Simulation summary

transition-state theory on r2SCAN+rVV10 gives the reaction O-Sb(OEt)2* + H2O → O-Sb(OH)(OEt)* + EtOH (co-reactant's ligand exchange; following O-H* + Sb(OEt)3 → O-Sb(OEt)2* + EtOH; the grafted Sb is bonded to one O of the surface) on α-cristobalite SiO2(101) with 4.9 single silanols per nm² (1.63 nm² cell) (remark: this method missed its lab check on barriers; the products lie above the transition state) a log₁₀ of the rate of crossing the barrier from the gas, per free site, in s⁻¹, at p = 1 Torr and T = 100 °C of 0.1, a log₁₀ of the rate of crossing the barrier from the gas, per free site, in s⁻¹, at p = 1 Torr and T = 200 °C of 0.5, a log₁₀ of the rate of crossing the barrier from the gas, per free site, in s⁻¹, at p = 1 Torr and T = 300 °C of 0.7, a log₁₀ of the rate of crossing the barrier from the gas, per free site, in s⁻¹, at p = 1 Torr and T = 400 °C of 0.9, a log₁₀ of the first-order rate constant for reaction from the adsorbed state, in s⁻¹, at 100 °C of 1.3 and a log₁₀ of the first-order rate constant for reaction from the adsorbed state, in s⁻¹, at 200 °C of 3.7.
transition-state theory on rev-vdW-DF2//r2SCAN+rVV10 predicts that the etch step H2O2(g) → H2O (near the surface, with no covalent bond to it) + O (on the site's own Si and its neighbour H), with the surface's Si-H parted (the first reaction of H2O2 near the Si-Si back bond of (*Si)(*SiH)2SiH) on hydrogen-terminated silicon (110) with one Si-H bond per top-layer atom (simulation cell of 1.25 nm²) (remark: r2SCAN+rVV10 missed its lab check on barriers; another bond may react more easily) has a base-10 logarithm of the reaction rate in s⁻¹ per unoccupied site, starting from the gaseous reactant at 1 Torr and 25 °C of -3.7, a base-10 logarithm of the reaction rate in s⁻¹ per unoccupied site, starting from the gaseous reactant at 1 Torr and 250 °C of -0.8, a base-10 logarithm of the reaction rate in s⁻¹ per unoccupied site, starting from the gaseous reactant at 1 Torr and 600 °C of 1.0, a base-10 logarithm of the first-order rate constant in s⁻¹ for reaction of the adsorbed reactant at 25 °C of 2.6 and a base-10 logarithm of the first-order rate constant in s⁻¹ for reaction of the adsorbed reactant at 250 °C of 6.5.
transition-state theory on r2SCAN+rVV10 gives the etch step CH2F2(g) → CH2 (on 1 N) + 2 F (each on 1 Al), with the surface's Al-N formed, and Al-N parted (CH2F2 breaking its C-F bond) on bare AlN(10-10) slab (simulation cell of 0.93 nm²) (remark: not checked against measurements; crowded by its periodic images) a base-10 logarithm of the reaction rate in s⁻¹ per unoccupied site, starting from the gaseous reactant at 1 Torr and 250 °C of 2.3, a base-10 logarithm of the reaction rate in s⁻¹ per unoccupied site, starting from the gaseous reactant at 1 Torr and 600 °C of 2.2, a base-10 logarithm of the first-order rate constant in s⁻¹ for reaction of the adsorbed reactant at 25 °C of -2.0, a base-10 logarithm of the first-order rate constant in s⁻¹ for reaction of the adsorbed reactant at 250 °C of 4.4 and a base-10 logarithm of the first-order rate constant in s⁻¹ for reaction of the adsorbed reactant at 600 °C of 7.8.
transition-state theory on rev-vdW-DF2//r2SCAN+rVV10 predicts that the reaction H2O → OH* + H* (dissociative adsorption) on bare Ge(100), with buckled dimers (p(2×2)) (1.28 nm² cell) (remark: r2SCAN+rVV10 missed its lab check on barriers) has a log₁₀ of the rate of crossing the barrier from the gas, per free site, in s⁻¹, at p = 1 Torr and T = 100 °C of -0.7, a log₁₀ of the rate of crossing the barrier from the gas, per free site, in s⁻¹, at p = 1 Torr and T = 200 °C of -0.2, a log₁₀ of the rate of crossing the barrier from the gas, per free site, in s⁻¹, at p = 1 Torr and T = 300 °C of 0.1, a log₁₀ of the rate of crossing the barrier from the gas, per free site, in s⁻¹, at p = 1 Torr and T = 400 °C of 0.4, a log₁₀ of the first-order rate constant for reaction from the adsorbed state, in s⁻¹, at 100 °C of 3.9 and a log₁₀ of the first-order rate constant for reaction from the adsorbed state, in s⁻¹, at 200 °C of 5.5.
transition-state theory on RPBE//r2SCAN+rVV10 predicts that the ligand transfer F* + AlCl(CH3)2 → CH3* + AlFCl(CH3), which hands CH3 to a top Mg atom (originally bonded to 5 F) on MgF2(110) facet (surface area of 1.58 nm² per cell) (remark: r2SCAN+rVV10 missed its lab check on barriers; a higher saddle may lie on the way; a lower path may exist; the barrier may be largely the molecule's release from another site; the products lie above the transition state; the saddle may be that of another motion) has a log10 of the rate per vacant site in s⁻¹ for barrier crossing from the gas phase, 1 Torr and 350 °C of -9.5, a log10 of the first-order rate constant in s⁻¹ for reaction of the adsorbed reactant at 150 °C of -9.6, a log10 of the first-order rate constant in s⁻¹ for reaction of the adsorbed reactant at 250 °C of -5.4 and a log10 of the first-order rate constant in s⁻¹ for reaction of the adsorbed reactant at 350 °C of -2.6.
transition-state theory on ωB97M-V//r2SCAN+rVV10 gives the ligand transfer F* + SiCl(CH3)3 → Cl* + SiF(CH3)3, which hands Cl to a top Si atom (originally bonded to 3 N and 1 F) on β-Si3N4(0001) with 6.0 F and 6.0 NH per nm² (1.50 nm² cell) (remark: r2SCAN+rVV10 missed its lab check on barriers) a log10 of the rate per vacant site in s⁻¹ for barrier crossing from the gas phase, 1 Torr and 150 °C of -24.0, a log10 of the rate per vacant site in s⁻¹ for barrier crossing from the gas phase, 1 Torr and 250 °C of -19.5, a log10 of the rate per vacant site in s⁻¹ for barrier crossing from the gas phase, 1 Torr and 350 °C of -16.4, a log10 of the first-order rate constant in s⁻¹ for reaction of the adsorbed reactant at 150 °C of -17.7, a log10 of the first-order rate constant in s⁻¹ for reaction of the adsorbed reactant at 250 °C of -12.2 and a log10 of the first-order rate constant in s⁻¹ for reaction of the adsorbed reactant at 350 °C of -8.5.
transition-state theory on rev-vdW-DF2//r2SCAN+rVV10 gives the reaction Ge2H6(g) → Ge2H5* + H* (dissociative adsorption; Ge2H5 goes to the Sn atom and H to the Ge atom) at neighbouring atoms of two dimers in one row (bare Ge and bare Sn) on clean (001) surface of germanium with 2×1 periodicity (A = 2.56 nm² per surface cell) (remark: r2SCAN+rVV10 missed its lab check on barriers) a log₁₀ of the rate of crossing the barrier from the gas, per free site, in s⁻¹, at p = 1 Torr and T = 300 °C of 0.7, a log₁₀ of the rate of crossing the barrier from the gas, per free site, in s⁻¹, at p = 1 Torr and T = 400 °C of 0.9, a log₁₀ of the rate of crossing the barrier from the gas, per free site, in s⁻¹, at p = 1 Torr and T = 500 °C of 1.0, a log₁₀ of the first-order rate constant for reaction from the adsorbed state, in s⁻¹, at 300 °C of 8.0, a log₁₀ of the first-order rate constant for reaction from the adsorbed state, in s⁻¹, at 400 °C of 8.6 and a log₁₀ of the first-order rate constant for reaction from the adsorbed state, in s⁻¹, at 500 °C of 9.1.